a V_O–N complex near the a-SiO<sub>2</sub>/β-Ga<sub>2</sub>O<sub>3</sub>(-201) interface (depth 1.0 Å in β-Ga<sub>2</sub>O<sub>3</sub> (from interface 1)) was studied in r2SCAN meta-GGA (remark: one site in one model; shallow levels aren't counted; the passivant doesn't stay bonded at the defect; includes a wider rearrangement of the stack; a more oxidized form may be more stable), where its most stable charge state q with Fermi level at the valence-band maximum of β-Ga<sub>2</sub>O<sub>3</sub> equals 5 e and its most stable charge state q with Fermi level at the conduction-band minimum of β-Ga<sub>2</sub>O<sub>3</sub> equals -1 e.